{"formula": "CdMnTe₂", "sg": "No. 8", "case": "+1.5% biaxial strain in the (001) plane", "xc": "PBE", "net spin moment [μB/atom]": 0.00}
{"formula": "Cd₂BiAsSe₆", "sg": "No. 157", "xc": "PET-OMat-S (machine-learned potential)", "B_0 [GPa]": 25}